intermediate of the gas-phase ligand exchange Mo(N(CH3)2)4 + AlH3 → MoH(N(CH3)2)3 + AlH2(N(CH3)2), 2S+1 = 1, both reactant-side and product-side bonds present by ωB97X-V → r(Mo–Al) for the extra bond linking the two reactants 2.88 Å, Mo-Al Mayer bond order (extra bond between the reactants) 0.21, q_Hirshfeld (first reactant fragment) 0.19 e
surface step AlH2(N(CH3)2)* → AlH2* + N(CH3)2* on the Al/Ru-terminated RuAl(110) surface by RPBE//rev-vdW-DF2 (remark: this method puts whole depositions too far uphill) → reaction energy with each species adsorbed separately 1.43 eV
bare C54-TiSi2(001), surface Ti atom (bonded to 8 Si, and to Cl of the adsorbate; level with the adsorbate-free surface's top heavy atom; one of 3 alike) beside reacted SiMeCl3 (split into CH3Cl2Si (on Si and Ti) and Cl (on Ti)), coverage 0.64 per nm² by RPBE ΔSCF on r2SCAN+rVV10 geometries (remark: its lab check passed, but had no case like this; the thin slab distorts; the surface is metastable, as it has a lower form; other products may be lower) → Ti 2p3/2 relative binding energy (substrate line set to zero) 0.54 eV
bare Co(0001), O atom (bonded to H and C, and to Co of the surface) of intact adsorbed CF3COOH, coverage 1.19 per nm² by PBEsol ΔSCF on r2SCAN+rVV10 geometries (remark: not checked against measurements) → O 1s CLS with the bare substrate's work function added, vs. gaseous CF3COOH (O site bonded to H and C) -3.10 eV